Simulation summary

Compound & System & Functional & Minimum Mg–Mg distance within the cluster [angstrom] & Shortest distance to a surface O atom [angstrom] & Cluster net spin magnetic moment from Hirshfeld analysis [Bohr magnetons] & Metal–support adhesion energy of the whole cluster, with the free cluster held in its adsorbed shape (positive if bound) [eV] \\
\hline
a 5-atom Mg cluster on bare MgO(100) & lowest flat-lying form & r²SCAN+rVV10 & 2.93 & 2.10 & 0.0 & 3.20 \\